Calculated properties

Calculations on trimethylgallium adsorbed on a full inhibitor layer of (dimethylamino)trimethylsilane (bound by SiMe3(NMe2) + H* → SiC3H9* + C2H7N; 2.7 per nm²), less one molecule per cell, on amorphous Al2O3 with 7.2×10¹⁴ OH/cm² (at a gas pressure of 10 Pa, in a 1.11 nm² simulation cell) with transition-state theory on ωB97M-V//r2SCAN+rVV10 (remark: not checked against measurements; one patch of a glass that a learned potential made; the slab has a lower form; with estimated vibrations) yield a log10 of the equilibrium fractional coverage by the intact molecule, ignoring reactions (250 °C) of -3.1.
With transition-state theory on optB88-vdW//r2SCAN+rVV10, we obtain for HfCl4 adsorbed on a full inhibitor layer of ethanethiol (bound by EtSH → C2H5S* + ½ H2; 6.3 per nm²) on bare Ru(0001) (1.57 nm² cell, gas at 10 Pa) (remark: not checked against measurements; with estimated vibrations) a log10 of the equilibrium fractional coverage by the intact molecule, ignoring reactions (250 °C) of -9.3.
Calculations on MoCl5 adsorbed on a full inhibitor layer of butanoic acid (bound by nPrCOOH → C4H7O* + O* + ½ H2; 3.9 per nm²) on bare Mo(110) slab (at a gas pressure of 10 Pa, in a 1.54 nm² simulation cell) with transition-state theory on rev-vdW-DF2//r2SCAN+rVV10 (remark: not checked against measurements; the adsorbed precursor is ionized, so this holds only at about one per cell; with estimated vibrations) yield a log10 of the equilibrium fractional coverage by the intact molecule, ignoring reactions (400 °C) of -6.3.
With transition-state theory on r2SCAN+rVV10, we obtain for HfCl4 adsorbed on a full inhibitor layer of methanethiol (bound by MeSH → CH3S* + ½ H2; 6.1 per nm²), less one molecule per cell, on bare Cu(111) slab (at a gas pressure of 10 Pa, in a 1.48 nm² simulation cell) (remark: not checked against measurements; the inhibitors move aside, over an unknown barrier; with estimated vibrations) a log10 of the equilibrium fractional coverage by the intact molecule, ignoring reactions (250 °C) of 0.0.
With transition-state theory on ωB97M-V//r2SCAN+rVV10, we obtain for tricarbonyl(cycloheptatriene)molybdenum adsorbed on Si(100)-2×1:H, with a single H on every dimer atom (at a gas pressure of 10 Pa, in a 1.18 nm² simulation cell) (remark: not checked against measurements) a log10 of the equilibrium fractional coverage by the intact molecule, ignoring reactions (250 °C) of -8.3.
Calculations on MoCl5 adsorbed on a full inhibitor layer of acetylacetone (enol) (bound by Hacac → C5H7O2* + H*; 2.6 per nm²) on bare C54-TiSi2(001) (1.57 nm² cell, gas at 10 Pa) with transition-state theory on optB88-vdW//r2SCAN+rVV10 (remark: not checked against measurements; each molecule is taken to wait as the bound ion; the adsorbed precursor is ionized, so this holds only at about one per cell; the slab has a lower form; with estimated vibrations) yield a log10 of the equilibrium fractional coverage by the intact molecule, ignoring reactions (400 °C) of 0.0.
With transition-state theory on r2SCAN+rVV10, we obtain for MoO2Cl2 adsorbed on a full inhibitor layer of pyrrole (bound by pyrrole → C4H4N* + ½ H2; 3.9 per nm²), less one molecule per cell, on bare TiN(100) (1.78 nm² cell, gas at 10 Pa) (remark: not checked against measurements; with estimated vibrations) a log10 of the equilibrium fractional coverage by the intact molecule, ignoring reactions (400 °C) of 0.0.
With transition-state theory on HSE06-D3(BJ)//r2SCAN+rVV10, we obtain for H2 adsorbed on a full inhibitor layer of acetylacetone (enol) (bound by Hacac + OH* → C5H7O2* + H2O; 2.0 per nm²) on amorphous TiO2 with 4.1×10¹⁴ OH/cm² (at a gas pressure of 10 Pa, in a 1.46 nm² simulation cell) (remark: r2SCAN+rVV10 missed its lab check on layers' densities and losses; one patch of a glass that a learned potential made) a log10 of the equilibrium fractional coverage by the intact molecule, ignoring reactions (250 °C) of -7.6.
Calculations on bis(cyclopentadienyl)dimethylhafnium adsorbed on a full inhibitor layer of butanethiol (bound by BuSH → C4H9* + S* + ½ H2; 2.7 per nm²) on bare W(110) (1.48 nm² cell, gas at 10 Pa) with transition-state theory on r2SCAN+rVV10 (remark: not checked against measurements; with estimated vibrations) yield a log10 of the equilibrium fractional coverage by the intact molecule, ignoring reactions (250 °C) of -7.3.
With transition-state theory on r2SCAN+rVV10, we obtain for bis(ethylcyclopentadienyl)ruthenium adsorbed on a full inhibitor layer of (dimethylamino)trimethylsilane (bound by SiMe3(NMe2) + H* → SiC3H9* + C2H7N; 2.8 per nm²) on Cu2O(100) surface bearing 5.6 bridging OH groups per nm², representing the native oxide of copper (at a gas pressure of 10 Pa, in a 1.43 nm² simulation cell) (remark: not checked against measurements; with estimated vibrations) a log10 of the equilibrium fractional coverage by the intact molecule, ignoring reactions (250 °C) of -8.6.
Calculations on Mo(CO)6 adsorbed on a full inhibitor layer of methanesulfonic acid (bound by MeSO3H + NH2* → CH3SO3* + NH3; 3.4 per nm²) on a-Si3N4 with 4.3 NH2/nm² and 4.3 NH/nm² (at a gas pressure of 10 Pa, in a 1.16 nm² simulation cell) with transition-state theory on HSE06-D3(BJ)//r2SCAN+rVV10 (remark: not checked against measurements; one patch of a glass that a learned potential made; the slab has a lower form; with estimated vibrations) yield a log10 of the equilibrium fractional coverage by the intact molecule, ignoring reactions (250 °C) of -6.5.
With transition-state theory on optB88-vdW//r2SCAN+rVV10, we obtain for PCl3 adsorbed on amorphous HfO2 with 6.7×10¹⁴ OH/cm² (at a gas pressure of 10 Pa, in a 1.19 nm² simulation cell) (remark: not checked against measurements; one patch of a glass that a learned potential made) a log10 of the equilibrium fractional coverage by the intact molecule, ignoring reactions (250 °C) of -4.7.
Calculations on dicarbonyl(cyclopentadienyl)(ethyl)ruthenium adsorbed on hydroxylated m-ZrO2(-111) surface (4.5 bridging OH/nm²) (at a gas pressure of 10 Pa, in a 1.33 nm² simulation cell) with transition-state theory on rev-vdW-DF2//r2SCAN+rVV10 (remark: not checked against measurements) yield a log10 of the equilibrium fractional coverage by the intact molecule, ignoring reactions (250 °C) of -8.8.
With transition-state theory on optB88-vdW//r2SCAN+rVV10, we obtain for (ethylcyclopentadienyl)(pyrrolyl)ruthenium adsorbed on a full inhibitor layer of acetic acid (bound by AcOH + OH* → C2H3O2* + H2O; 0.7 per nm²) on model SiOCH: methylated a-SiO2, 2.8 Si-CH3 nm⁻², 1.4 OH nm⁻² (at a gas pressure of 10 Pa, in a 1.45 nm² simulation cell) (remark: not checked against measurements; one patch of a glass that a learned potential made; the slab may have a lower form; with estimated vibrations) a log10 of the equilibrium fractional coverage by the intact molecule, ignoring reactions (250 °C) of -6.6.
With transition-state theory on optB88-vdW//r2SCAN+rVV10, we obtain for HfCl4 adsorbed on a full inhibitor layer of butanethiol (bound by BuSH + OH* → C4H9S* + H2O; 5.2 per nm²), less one molecule per cell, on amorphous InGaZnO4 with 6.9 OH per nm² (1.16 nm² cell, gas at 10 Pa) (remark: not checked against measurements; one patch of a glass that a learned potential made; the slab has a lower form; with estimated vibrations) a log10 of the equilibrium fractional coverage by the intact molecule, ignoring reactions (250 °C) of -5.7.
With transition-state theory on optB88-vdW//r2SCAN+rVV10, we obtain for butanethiol adsorbed on amorphous WO3 surface bearing 4.1 OH groups per square nanometer, a model of the native oxide on W metal (at a gas pressure of 10 Pa, in a 1.46 nm² simulation cell) (remark: not checked against measurements; one patch of a glass that a learned potential made) a log10 of the equilibrium fractional coverage by the intact molecule, ignoring reactions (250 °C) of -4.1.
Calculations on (benzene)(1,3-cyclohexadiene)ruthenium adsorbed on AlN(0001) with three NH2 and one NH3 per four surface Al atoms (at a gas pressure of 10 Pa, in a 1.00 nm² simulation cell) with transition-state theory on HSE06-D3(BJ)//r2SCAN+rVV10 (remark: not checked against measurements; the polar slab has an unscreened field) yield a log10 of the equilibrium fractional coverage by the intact molecule, ignoring reactions (250 °C) of -7.7.
With transition-state theory on r2SCAN+rVV10, we obtain for tetrakis(dimethylamido)hafnium adsorbed on a full inhibitor layer of acetic acid (bound by AcOH → C2H3O2* + ½ H2; 6.8 per nm²), less one molecule per cell, on bare Co(0001) (1.47 nm² cell, gas at 10 Pa) (remark: not checked against measurements; the inhibitors move aside, over an unknown barrier; with estimated vibrations) a log10 of the equilibrium fractional coverage by the intact molecule, ignoring reactions (250 °C) of -10.2.